Simulation summary

ordered AlP0.2As0.8 (R3m, No. 160) by revTPSS (remark: doubtful: it includes the strain energy of another functional's geometry) => enthalpy of formation -0.5 eV atom⁻¹
Ba2LaNbO6 (Pmm2, No. 25) by DFT (PBEsol) => enthalpy of formation -3.0 eV atom⁻¹
MnFeCo6 (P4/mmm, No. 123) by DFT-LDA (remark: doubtful) => enthalpy of formation 0.0 eV atom⁻¹
HfSn (P213) by MACE-MPA-0 (machine-learned potential) => enthalpy of formation -0.3 eV atom⁻¹